clean W(110), reaction Hf(NMe2)4 → C8H23HfN4* + H* (by C-H scission; Hf(NMe2)4 = tetrakis(dimethylamido)hafnium) at a full inhibitor layer of tris(dimethylamino)(methyl)silane (bound by SiMe(NMe2)3 → SiC5H15N2* + C2H6N*; 1.3 per nm²), less one molecule per cell,, 1.48 nm² cell / r2SCAN+rVV10 / C–H distance between the reacting atoms in the transition state 1.45 Å / H–W distance between the reacting atoms in the transition state 1.82 Å / C–W distance between the reacting atoms in the transition state 2.37 Å
clean Ru(0001), reaction Hf(NMe2)4 → C8H23HfN4* + H* (by C-H scission; Hf(NMe2)4 = tetrakis(dimethylamido)hafnium) at a full inhibitor layer of 1-hexene (bound by BuCHCH2 → C6H11* + ½ H2; 4.4 per nm²), less one molecule per cell,, 1.57 nm² cell / r2SCAN+rVV10 / C–H distance between the reacting atoms in the transition state 1.62 Å / H–Ru distance between the reacting atoms in the transition state 1.72 Å / C–Ru distance between the reacting atoms in the transition state 2.36 Å
clean TiN(100), reaction Mo(cht)(CO)3 → C10H7MoO3* + H* (by C-H scission, on the surface's metal atoms; Mo(cht)(CO)3 = tricarbonyl(cycloheptatriene)molybdenum) at a full inhibitor layer of pyridine (bound by pyridine → C5H4N* + ½ H2; 4.5 per nm²), less one molecule per cell,, 1.78 nm² cell / r2SCAN+rVV10 / C–H distance between the reacting atoms in the transition state 1.75 Å / H–Ti distance between the reacting atoms in the transition state 2.24 Å / C–Ti distance between the reacting atoms in the transition state 3.97 Å
clean Pt(111), reaction Hf(NMe2)4 → C8H23HfN4* + H* (by C-H scission; Hf(NMe2)4 = tetrakis(dimethylamido)hafnium) at a full inhibitor layer of acetic acid (bound by AcOH → C2H3O2* + ½ H2; 7.2 per nm²), 1.67 nm² cell / r2SCAN+rVV10 (remark: an inhibitor lifts off the surface, over an unknown barrier; an unconfirmed saddle; includes a rearrangement of the surface; the inhibitors move aside, over an unknown barrier) / C–H distance between the reacting atoms in the transition state 1.38 Å / H–Pt distance between the reacting atoms in the transition state 3.28 Å / C–Pt distance between the reacting atoms in the transition state 3.10 Å
clean Cu(100), reaction Ru(EtCp)2 → C14H17Ru* + H* (by C-H scission; Ru(EtCp)2 = bis(ethylcyclopentadienyl)ruthenium) at a full inhibitor layer of (dimethylamino)trimethylsilane (bound by SiMe3(NMe2) → SiC5H14N* + ½ H2; 2.0 per nm²), less one molecule per cell,, 1.01 nm² cell / r2SCAN+rVV10 / C–H distance between the reacting atoms in the transition state 1.67 Å / H–Cu distance between the reacting atoms in the transition state 1.74 Å / C–Cu distance between the reacting atoms in the transition state 3.16 Å